Computed values

HSE06 on r2SCAN geometries gives a Ga atom (bonded to 4 O; 2.47 Å from the defect) at an O vacancy holding two H (charge +2; as one H on metal and a hydroxyl; the missing O was bonded to 1 In, 1 Ga and 1 Zn; nearest metals Zn at 1.9 Å, Ga at 2.0 Å, In at 2.5 Å, Ga at 2.7 Å and Ga at 3.1 Å) in amorphous InGaZnO₄ (remark: such values missed their lab check; a learned potential made the glass) a quadrupole coupling C_Q of ⁷¹Ga of -13.0 MHz.